Calculated properties

Crystal	System	Theory	Remark	Si(attacked)–Si(leaving) distance [Å]	Distance between the attacked Si and the Cl of the molecule [Å]	Cl–H distance (Cl from the molecule, H the transferred atom) [Å]	Distance between the leaving-group silicon and the transferring hydrogen [Å]
amorphous SiOₓ with x = 1.5 (modelled as Si44O66)	reaction Si-Si + HCl → Si-Cl + H-Si of one molecule with one Si-Si bond, at one 2.3 Å bond picked for a low transition state, with the attacked Si bonded to 2 O and 2 Si, and the leaving Si to 3 O and 1 Si at angles of 107°, 108° and 116° to the bond, with the molecule beside it, before it reacts	r2SCAN+rVV10	the glass is a bond-switching model	2.30	3.51	1.30	3.98